Calculated properties

orthorhombic HfCdCu2Se2Te2 (Fmm2, no. 42) by HSE06 -> calculated E_gap 1.58 eV
SrO2 (Cmcm) by HSE06 -> calculated E_gap 4.45 eV